First-principles data

LAK on r²SCAN geometries gives an In atom (bonded to 5 O at 2.09 to 2.19 Å) in amorphous In-Zn mixed oxide with a molar In-to-Zn ratio of 1:1 (defect-free, melt-quenched sample 6) (remark: such values missed their lab check, which had only other elements; a learned potential made the glass) a C_Q (e²qQ/h) of ¹¹⁵In of 323 MHz.
HSE06 on r²SCAN geometries gives an In atom (bonded to 6 O; 3.74 Å from the defect) at an O vacancy (charge +2; the missing O was bonded to 4 In; nearest metals In at 2.1 Å, In at 2.2 Å, In at 2.4 Å, In at 2.7 Å and In at 3.2 Å) in amorphous In-Ga oxide (In:Ga = 2:1) (remark: such values missed their lab check, which had only other elements; a learned potential made the glass) a C_Q (e²qQ/h) of ¹¹⁵In of 292 MHz.
HSE06 on r²SCAN geometries predicts that an In atom (bonded to 5 O; 2.84 Å from the defect) at an O vacancy (charge 0; the missing O was bonded to 4 In; nearest metals In at 1.8 Å, In at 2.1 Å, In at 2.2 Å, In at 2.8 Å and In at 3.5 Å) in a-InGaZnO (In:Ga:Zn = 4:1:1) (remark: such values missed their lab check, which had only other elements; a learned potential made the glass; includes a lasting rearrangement of the glass) has a C_Q (e²qQ/h) of ¹¹⁵In of -216 MHz.
LAK on r²SCAN geometries predicts that an In atom (bonded to 6 O at 2.10 to 2.44 Å) in amorphous-phase In2O3 (defect-free, melt-quenched sample 5) (remark: such values missed their lab check, which had only other elements; a learned potential made the glass) has a C_Q (e²qQ/h) of ¹¹⁵In of 151 MHz.
LAK on r²SCAN geometries predicts that an In atom (bonded to 6 O; 3.04 Å from the defect) at interstitial H (charge -1; as a hydroxyl; nearest metals Ga at 2.3 Å, In at 2.7 Å, Zn at 2.7 Å, In at 2.9 Å and In at 3.0 Å) in amorphous In-Ga-Zn oxide (In:Ga:Zn = 2:1:3) (remark: such values missed their lab check, which had only other elements; a learned potential made the glass; the structure isn't a minimum in HSE06; it may ionize in a larger cell; metals trap two of the electrons, and in HSE06 such forms are almost never as stable as charge +1) has a C_Q (e²qQ/h) of ¹¹⁵In of -151 MHz.
LAK on r²SCAN geometries predicts that an In atom (bonded to 6 O; 3.51 Å from the defect) at an O vacancy holding one H (charge -1; as H on metal; the missing O was bonded to 2 In, 1 Ga and 1 Zn; nearest metals Zn at 2.0 Å, Ga at 2.1 Å, In at 2.3 Å, In at 2.5 Å and In at 3.2 Å) in a-InGaZnO (In:Ga:Zn = 3:1:1) (remark: such values missed their lab check, which had only other elements; a learned potential made the glass; it may ionize in a larger cell; metals trap two of the electrons, and in HSE06 such forms are almost never as stable as charge +1) has a C_Q (e²qQ/h) of ¹¹⁵In of 236 MHz.
LAK on r²SCAN geometries gives an In atom (with a share of the trapped electrons; neighbours O at 2.12, 2.14, 2.14, 2.15 and 2.40 Å; nearest metal Ga at 2.68 Å; 2.22 Å from the defect) at an O vacancy (charge 0; the missing O was bonded to 1 In and 2 Ga; nearest metals Ga at 1.2 Å, In at 2.2 Å, Ga at 2.6 Å, Ga at 2.8 Å and Ga at 3.5 Å) in amorphous In-Ga oxide (In:Ga = 1:2) (remark: such values missed their lab check, which had only other elements; a learned potential made the glass) a C_Q (e²qQ/h) of ¹¹⁵In of 197 MHz and a η_Q of 0.43.
r2SCAN predicts that an In atom (bonded to 5 O; to 6 O without the defect; 2.30 Å from the defect) at an O vacancy (charge 0; the missing O was bonded to 3 In; nearest metals In at 1.7 Å, In at 2.0 Å, In at 2.3 Å, Ga at 3.0 Å and Ga at 3.5 Å) in a-InGaZnO (In:Ga:Zn = 3:2:1) (remark: such values missed their lab check, which had only other elements; a learned potential made the glass) has a C_Q (e²qQ/h) of ¹¹⁵In of 224 MHz and a η_Q of 0.54.
LAK on r²SCAN geometries predicts that an In atom (neighbours O at 2.10, 2.14, 2.14 and 2.18 Å; H at 1.90 Å; nearest metal Ga at 3.20 Å; 1.9 Å from the defect) at interstitial H (charge -1; as H on metal; nearest metals In at 1.9 Å, In at 2.1 Å, Ga at 2.8 Å, In at 3.0 Å and Ga at 3.0 Å) in amorphous In-Ga-Zn oxide (In:Ga:Zn = 1:4:1) (remark: such values missed their lab check, which had only other elements; a learned potential made the glass; usually not the lowest form at this charge) has a C_Q (e²qQ/h) of ¹¹⁵In of 217 MHz and a η_Q of 0.33.
HSE06 on r²SCAN geometries predicts that an In atom (bonded to 5 O; 3.48 Å from the defect) at interstitial H (charge +1; as a hydroxyl; nearest metals In at 2.6 Å, In at 2.6 Å, Zn at 2.7 Å, In at 2.8 Å and In at 3.3 Å) in a-InGaZnO (In:Ga:Zn = 10:1:1) (remark: such values missed their lab check, which had only other elements; a learned potential made the glass) has a C_Q (e²qQ/h) of ¹¹⁵In of 297 MHz.
LAK on r²SCAN geometries gives an In atom (bonded to 5 O at 2.06 to 2.23 Å) in amorphous In-Zn oxide (In:Zn = 5:1) (defect-free, quenched sample 3) (remark: such values missed their lab check, which had only other elements; a learned potential made the glass) a C_Q (e²qQ/h) of ¹¹⁵In of 285 MHz.
HSE06 on r²SCAN geometries gives an In atom (bonded to 6 O; 3.27 Å from the defect) at an O vacancy with one H 2.0 Å away (charge -1; as H on metal; the missing O was bonded to 1 In and 2 Ga; the metals nearest to the vacant site are In at 1.5 Å, Ga at 2.0 Å, Ga at 2.6 Å, Zn at 3.3 Å and Ga at 3.4 Å) in a-InGaZnO (In:Ga:Zn = 2:3:1) (remark: such values missed their lab check, which had only other elements; a learned potential made the glass; it may ionize in a larger cell; metals trap two of the electrons, and in HSE06 such forms are almost never as stable as charge +1) a C_Q (e²qQ/h) of ¹¹⁵In of -215 MHz.
LAK on r²SCAN geometries predicts that an In atom (bonded to 5 O and 1 H; to 6 O without the defect; 2.09 Å from the defect) at an O vacancy with one H 3.3 Å away (charge -1; as H on metal; the missing O was bonded to 1 In and 2 Ga; the metals nearest to the vacant site are In at 1.5 Å, Ga at 1.7 Å, Ga at 2.7 Å, Ga at 3.5 Å and In at 3.7 Å) in amorphous In-Ga mixed oxide with a molar In-to-Ga ratio of 1:1 (remark: such values missed their lab check, which had only other elements; a learned potential made the glass; metals trap two of the electrons, and in HSE06 such forms are almost never as stable as charge +1) has a C_Q (e²qQ/h) of ¹¹⁵In of 213 MHz.
r2SCAN gives an In atom (with a share of the trapped electrons; neighbours O at 2.12, 2.12 and 2.18 Å; nearest metal In at 2.85 Å; 3.11 Å from the defect) at interstitial H (charge -1; as a hydroxyl; nearest metals Zn at 2.4 Å, In at 2.5 Å, Zn at 2.6 Å, In at 2.8 Å and In at 3.1 Å) in amorphous In-Zn mixed oxide with a molar In-to-Zn ratio of 2:1 (remark: such values missed their lab check, which had only other elements; a learned potential made the glass; metals trap two of the electrons, and in HSE06 such forms are almost never as stable as charge +1; includes a lasting rearrangement of the glass) a C_Q (e²qQ/h) of ¹¹⁵In of 254 MHz and a η_Q of 0.47.
HSE06 on r²SCAN geometries gives an In atom (with a share of the trapped electrons; neighbours O at 2.17, 2.22 and 2.23 Å; nearest metal Zn at 2.58 Å; 1.42 Å from the defect) at an O vacancy with one H 2.7 Å away (charge -1; as H on metal; the missing O was bonded to 1 In and 3 Zn; the metals nearest to the vacant site are In at 1.4 Å, Zn at 2.2 Å, Zn at 2.4 Å, Zn at 3.0 Å and In at 3.2 Å) in amorphous-phase InGaZnO4 (remark: such values missed their lab check, which had only other elements; a learned potential made the glass; metals trap two of the electrons, and in HSE06 such forms are almost never as stable as charge +1; includes a lasting rearrangement of the glass) a C_Q (e²qQ/h) of ¹¹⁵In of -297 MHz and a η_Q of 0.45.
LAK on r²SCAN geometries gives an In atom (bonded to 6 O; 3.28 Å from the defect) at an O vacancy with one H 3.9 Å away (charge -1; as H on metal; the missing O was bonded to 1 In, 2 Ga and 1 Zn; the metals nearest to the vacant site are Ga at 1.8 Å, In at 2.0 Å, In at 2.2 Å, Zn at 2.5 Å and In at 3.2 Å) in a-InGaZnO (In:Ga:Zn = 1:2:1) (remark: such values missed their lab check, which had only other elements; a learned potential made the glass; the structure isn't a minimum in HSE06; metals trap two of the electrons, and in HSE06 such forms are almost never as stable as charge +1) a C_Q (e²qQ/h) of ¹¹⁵In of -274 MHz.
LAK on r²SCAN geometries predicts that an In atom (bonded to 6 O; 3.28 Å from the defect) at an O vacancy with one H 2.3 Å away (charge -1; as H on metal; the missing O was bonded to 3 In and 1 Ga; the metals nearest to the vacant site are Ga at 1.8 Å, In at 2.1 Å, In at 2.3 Å, In at 2.7 Å and Zn at 3.0 Å) in amorphous In-Ga-Zn oxide (In:Ga:Zn = 3:1:2) (remark: such values missed their lab check, which had only other elements; a learned potential made the glass; the structure isn't a minimum in HSE06; it may ionize in a larger cell; metals trap two of the electrons, and in HSE06 such forms are almost never as stable as charge +1) has a C_Q (e²qQ/h) of ¹¹⁵In of -257 MHz.
r2SCAN gives an In atom (bonded to 7 O; 3.69 Å from the defect) at an O vacancy (charge 0; the missing O was bonded to 1 In and 2 Ga; nearest metals Ga at 1.1 Å, Ga at 1.7 Å, In at 2.6 Å, In at 3.0 Å and Zn at 3.3 Å) in a-InGaZnO (In:Ga:Zn = 2:1:1) (remark: such values missed their lab check, which had only other elements; a learned potential made the glass) a C_Q (e²qQ/h) of ¹¹⁵In of 227 MHz and a η_Q of 0.87.
r2SCAN predicts that an In atom (bonded to 6 O; 3.96 Å from the defect) at interstitial H (charge -1; as H on metal; nearest metals In at 1.8 Å, In at 1.9 Å, In at 3.0 Å, In at 3.1 Å and In at 3.1 Å) in amorphous In-Ga oxide (In:Ga = 3:1) (remark: such values missed their lab check, which had only other elements; a learned potential made the glass; usually not the lowest form at this charge) has a C_Q (e²qQ/h) of ¹¹⁵In of 145 MHz and a η_Q of 0.37.
r2SCAN gives an In atom (bonded to 4 O and 2 H; to 4 O without the defect; 1.82 Å from the defect) at an O vacancy holding two H (charge 0; as two H on metals; the missing O was bonded to 1 In and 3 Zn; nearest metals Zn at 1.8 Å, In at 1.8 Å, Zn at 2.2 Å, Zn at 2.7 Å and In at 3.2 Å) in amorphous In-Zn mixed oxide with a molar In-to-Zn ratio of 1:2 (remark: such values missed their lab check, which had only other elements; a learned potential made the glass; the sign means little, as η is near 1) a C_Q (e²qQ/h) of ¹¹⁵In of 194 MHz and a η_Q of 0.99.
LAK on r²SCAN geometries predicts that an In atom (bonded to 6 O at 2.11 to 2.34 Å) in amorphous In-Ga-Zn oxide (In:Ga:Zn = 5:1:6) (defect-free, quenched sample 6) (remark: such values missed their lab check, which had only other elements; a learned potential made the glass) has a C_Q (e²qQ/h) of ¹¹⁵In of -119 MHz.